Calculations on monoclinic ordered In0.75Ga0.25Sb [Pm] with DFT-PBEsol yield a K0 of 44 GPa.